Formula; Symmetry; Case; Method; Remark; Result
reaction HfCl4(g) + SiH2Cl2(g) → Hf(SiHCl2)Cl3(g) + HCl(g); -; -; transition-state theory with Eckart tunneling on r²SCAN-D4//ωB97X-D3(BJ); not checked against measurements; "log10 of the rate constant in cm³ molecule⁻¹ s⁻¹ (100 °C, high-pressure limit) -40.2; log10 of the rate constant in cm³ molecule⁻¹ s⁻¹ (200 °C, high-pressure limit) -34.7; log10 of the rate constant in cm³ molecule⁻¹ s⁻¹ (300 °C, high-pressure limit) -31.1; log10 of the rate constant in cm³ molecule⁻¹ s⁻¹ (400 °C, high-pressure limit) -28.5"
transfer of one hydrogen atom from CH3C(CH3)NC* to the surface, leaving CH3C(CH2)NC*, on Ni/Si-terminated NiSi(111) with Si preadsorbed at an areal density of 13.0 nm⁻²; -; periodic surface cell of 1.16 square nanometres; RPBE//rev-vdW-DF2; "not checked against measurements; the surface itself rearranges"; reaction energy (each species adsorbed separately) -0.19 eV
non-polar orthorhombic (Pbcn) HfO2 with Mg on 3.12% of the cation sites and compensating vacancies on 1.56% of the O sites; -; clamped to the polar phase's (001) plane at -1% biaxial strain, in its own lowest orientation, one quasi-random Hf31MgO63 cell; r²SCAN+rVV10; not checked against measurements; "shortest edge of the pseudocubic cell 4.965 Å; middle edge of the pseudocubic cell 5.171 Å; longest edge of the pseudocubic cell 5.649 Å"
amorphous In2O3; -; O atom (bonded to 3 In at 2.11 to 2.21 Å), defect-free, quenched sample 1; r²SCAN; "such values missed their lab check; a learned potential made the glass"; "quadrupole coupling C_Q of ¹⁷O 4.94 MHz; field-gradient asymmetry η 0.50"
Al(111)/wz-Al0.67Sc0.33N(0001)/Al(111) heterostructure under short-circuit conditions; -; 8 cation planes thick, ordered alloy with zigzag chains of the rarer cation, fcc Al strained to fit the film, abrupt single-domain model, with 1/3 N added for each outermost cation at its top interface, polarized toward the top interface, at the interface that the polarization points away from; r²SCAN+rVV10; "not checked against measurements; an electrode reconstructed"; "distance from the film's outermost cations to the electrode's first plane 2.58 Å; buckling of the electrode's first plane 0.83 Å; Bader charge of the nearer half of the electrode 5.67 e/nm²; mean Bader charge of the film's outermost N -2.28 e; greatest height of the film's N beyond its outermost cations 0.57 Å"
In-Ga-Zn oxide (amorphous, 1:1:2 metal atomic ratio); -; O atom (bonded to 2 Ga and 1 Zn at 1.84 to 2.04 Å), pristine, quenched model 3; HSE06 on r²SCAN geometries; "such values missed their lab check; a learned potential made the glass"; quadrupole coupling C_Q of ¹⁷O 5.27 MHz
polar orthorhombic (Pca21) ZrO2; -; (001) film at -1% biaxial strain, uniform polarization reversal through the tetragonal structure; GGA-PBEsol; not checked against measurements; "switching barrier 43.4 meV per formula unit; spontaneous polarization (half the charge switched along c) 57.8 μC/cm²"
Al2Y; Fd-3m; randomly distributed substitutional Y on Al sites, Al-site fraction 9%, overall site fraction 5.9/100; GGA-PBEsol; -; "shortest distance from Y to the nearest Y 2.81 Å; shortest distance from Y to the nearest Al 2.84 Å; shortest distance from Al to the nearest Al 2.59 Å"
alpha-germanium telluride; -; nickel interstitial (Ni_i), each chemical potential set to the energy per atom of the pure element; HSE; "a lower state may be missing; a hybrid suits this metal reservoir poorly; not checked against measurements"; "formation energy with Fermi level in mid gap 0.56 eV; most stable charge with Fermi level in mid gap 0.00 e; formation energy with Fermi level at valence band top (charge +1) 0.28 eV; formation energy with Fermi level at valence band top (charge 0) 0.56 eV"
beta-Ga2O3; C2/m; Be on Ga's site, charge -1, on the Ga site with 4 O at 1.84 to 1.87 Å, atom: Ga with 4 O at 1.83 to 1.87 Å, 2.9 Å from the defect; r²SCAN ΔSCF; such values missed their lab check, which had only other elements; "core-level Ga 2p binding-energy shift (relative to the same site in the perfect crystal) -0.41 eV; core-level Ga 2p binding-energy shift (relative to the mean over Ga's sites in the perfect crystal) -0.37 eV; initial-state part of the Ga 2p shift (relative to the same site in the perfect crystal) -0.43 eV; final-state (screening) part of the Ga 2p shift (relative to the same site in the perfect crystal) 0.02 eV"
gas-phase reaction SiCl(CH3)3 → SiCl(CH3)2 + CH3; -; -; ωB97M-V//PBE0-D3(BJ); not checked against measurements; reaction enthalpy at 298 K 397.7 kJ/mol
Sb replacing Si at the Σ5 (210) symmetric tilt boundary about [001] in fluorite-structured NiSi2; -; one segregated atom for every 1.30 nm² of boundary; r²SCAN; "not checked against measurements; the cut leaves faces that lie above the crystal's plain ones"; "Rice-Wang change in the work of separation per solute atom (negative if embrittling) (solute left where the cleavage finds it) -1.07 eV; change in the work of separation per area (solute left where the cleavage finds it) -0.13 J/m²; free-surface segregation energy from a substitutional site in bulk NiSi2 (negative if bound) (solute left where the cleavage finds it) -2.56 eV"
reaction SiN(C(CH3)(NCH(CH3)2))(CH(CH3)2)* → iPr-amd* + Si* on Si-terminated CoSi2(111); -; iPr-amd: N,N'-diisopropylacetamidinate; r²SCAN+rVV10//rev-vdW-DF2; not checked against measurements; reaction energy (each species adsorbed separately) 0.56 eV
ordered Hf0.5Zr0.5O2; P2_1; substitutional carbon impurity at the hafnium site (C_Hf), atomically ordered alloy, growth limit most favourable to defect formation, carbon and hafnium chemical potentials of -1.89 and -9.21 eV, respectively, measured from the elements; r²SCAN with HSE06 band edges; not checked against measurements; "formation energy with Fermi level at valence band top (charge -3) 14.89 eV; formation energy with Fermi level in mid gap 2.03 eV"
clean amorphous InGaZnO4 surface; -; "surface Zn atom (bonded to 3 O, and to Cl of the adsorbate; 1.6 Å below the adsorbate-free surface's top heavy atom) beside intact adsorbed TaCl5, 0.86 nm⁻² coverage"; r²SCAN ΔSCF on r²SCAN+rVV10 geometries; "its lab check passed, but had no case like this; one small patch, and a learned potential made the glass; partly dissociated, with a bond stretched by over 18%; its calibration, in a metal, may not carry over; a bond of the surface opens"; core-level Zn 2p3/2 binding energy (from the vacuum level of the adsorbate-free surface, calibrated to one measured line) 1027.37 eV
YAl3N4; Cm; ruthenium interstitial (Ru_i), ordered alloy, at the chemical-potential limit that minimizes the defect formation energy, μ_Ru = 0 eV referenced to the element; r²SCAN with HSE06 band edges; "a lower state may be missing; the guest may have taken a host atom's site; not checked against measurements"; "formation energy with Fermi level at valence band top (charge +2) -0.40 eV; formation energy with Fermi level in mid gap 3.31 eV"